First-principles data

Formula, System, Functional, Remark, Thermochemical reaction threshold ΔE(0 K) [eV]
gas-phase dissociative electron attachment e⁻ + Hf(NMe2)3(OSiH3) → Hf(NMe2)3⁻ + SiH3O, -, PBE0-D3(BJ)//ωB97X-D3(BJ), not checked against measurements, 5.87
gas-phase dissociative ionization e⁻ + ZrCpBr2 → ZrBr2 + Cp⁺ + 2 e⁻, -, CCSD(T)//ωB97X-D3(BJ), not checked against measurements, 13.33
gas-phase ion-pair formation e⁻ + SbH2(OtBu) → SbH(OtBu)⁺ + H⁻ + e⁻, -, CCSD(T)//ωB97X-D3(BJ), not checked against measurements, 9.35
gas-phase dissociative electron attachment e⁻ + MgCp(OSiMe3) → Mg(OSiMe3)⁻ + Cp, -, B2GP-PLYP-D3(BJ)//ωB97X-D3(BJ), not checked against measurements, 2.24
the gas-phase dissociative ionization e⁻ + Mo(CO)5(SMe2) → Mo(CO)5⁺ + Me2S + 2 e⁻, -, ωB97M-V//ωB97X-D3(BJ), not checked against measurements; far from the other functionals, 9.18
the gas-phase dissociative electron attachment e⁻ + SbCl2(OtBu) → SbCl2⁻ + OtBu, -, r²SCAN-D4//ωB97X-D3(BJ), not checked against measurements; a ground state's spin is unsure, 1.21
gas-phase ion-pair formation e⁻ + Ti(NCO)(NMe2)3 → Ti(NMe2)3⁺ + NCO⁻ + e⁻, -, PBE0-D3(BJ)//ωB97X-D3(BJ), not checked against measurements, 7.09
gas-phase dissociative electron attachment e⁻ + NbF4(NHMe) → NbF3(NHMe)⁻ + F, -, CCSD(T)//ωB97X-D3(BJ), not checked against measurements, 4.31
the gas-phase dissociative electron attachment e⁻ + CoCl2(thf) → CoCl(thf)⁻ (as loosely held pieces) + Cl, thf: tetrahydrofuran, ωB97M-V//ωB97X-D3(BJ), not checked against measurements, 3.49
the gas-phase dissociative ionization e⁻ + Cr(OAc)3 → Cr(OAc)2 + OAc⁺ (rearranged) + 2 e⁻, -, PBE0-D3(BJ)//ωB97X-D3(BJ), not checked against measurements, 11.23
gas-phase DEA reaction Hf(GeH3)Cl3 + e⁻ → Hf(GeH3)Cl2 + Cl⁻, -, CCSD(T)//ωB97X-D3(BJ), not checked against measurements, 1.88
gas-phase ion-pair formation e⁻ + SnHEt3 → SnHEt2⁻ + C2H5⁺ + e⁻, -, CCSD(T)//ωB97X-D3(BJ), not checked against measurements, 9.18